First-principles data

We ran DFT-PBEsol on hexagonal Fe2Ni7 (space group #189) (-2.4% biaxial strain in the (10-10) plane) and found that its magnetic moment per atom is 1.03 μ_B/atom. When tetragonal Na2SnMoN4 (space group #82) is calculated with r2SCAN-L, the conduction-band effective mass is 0.52 m_e. We ran PBEsol+DMFT on Hf3NbC2Si2 (space group P3m1) and found that its maximum dynamically screened moment of a d shell in the paramagnetic state is 0.124 μB, its maximum short-time (τ = 0) d-shell moment is 1.697 μB and its m*/m_band is 1.034. We ran DFT-PBEsol on SrLa2SnO6 (space group R3) (+1% biaxial strain in the (0001) plane) and found that its directionally averaged hole effective mass (harmonic mean) is 1.616 m_e, its elastic strain energy is 2.115 meV/atom and its avg. in-plane stress (+ = tension) is 2.286 GPa. We ran OFR2 on Au3PO4 (space group I-42m) and found that its near-Fermi-level density of states (DOS, window half-width ≈ 0.2 eV) is 0.305 states/eV per atom. When trigonal YZrSbO6 (space group #149) is calculated with DFT-PBEsol, the calculated bandgap is 3.20 eV. We ran r2SCAN+rVV10 on rhombohedral ordered SnTe0.25S1.75 (space group #160) (on the lattice of Mo4TeS7) and found that its near-Fermi-level density of states (DOS, window half-width ≈ 0.4 eV) is 0.376 states/eV per atom. We ran PBEsol+DMFT on orthorhombic Co2O (space group #58) (on the lattice of Co2N) and found that its maximum dynamically screened moment of a d shell in the paramagnetic state is 1.214 μB, its maximum short-time (τ = 0) d-shell moment is 1.802 μB and its m*/m_band is 3.461. When orthorhombic Nb6Cr5Ni (space group #71) (on the lattice of Nb6Mo5Ni) is calculated with DFT (r2SCAN), the near-Fermi-level density of states (DOS, window half-width ≈ 0.4 eV) is 1.045 states/eV per atom, the Voigt–Reuss–Hill shear modulus is 39.45 GPa, the VRH-averaged elastic modulus E is 107.4 GPa, the Poisson's ratio from the Hill-averaged bulk and shear moduli is 0.362, the polycrystalline longitudinal sound velocity is 4.953 km/s and the shear sound speed (polycrystalline) is 2.306 km/s. When hexagonal ordered GaTe0.5Se0.5 (space group #186) (+1.6% biaxial strain in the (0001) plane) is calculated with r2SCAN+D3(BJ), the lowest zone-centre optic mode frequency (negative when imaginary) is 17.29 cm^-1. We ran r2SCAN+rVV10 on HfIrAg (space group Cmcm) and found that its V/N is 17.4 Å^3/atom. When tetragonal NbRu4Al3 (space group #123) is calculated with AM05, the E_f is -0.63 eV/atom. We ran hybrid DFT (HSE06) on rhombohedral ordered W0.5Mo0.5O3 (space group #160) and found that its V/N is 14.0 Å^3/atom. When tetragonal ZnSe (space group #139) is calculated with r2SCAN+rVV10, the near-Fermi-level density of states (DOS, window half-width ≈ 0.2 eV) is 0.094 states/eV per atom. We ran r2SCAN+D3(BJ)-ATM on monoclinic C5H4N2O2 (space group #11) (remark: doubtful) and found that its conduction-band effective mass is 3.03 m_e. When Pd2AgCu3 (space group I4/mmm) (I4/mmm order with 56% unlike pairs) is calculated with DFT (r2SCAN), the V/N is 13.6 Å^3/atom.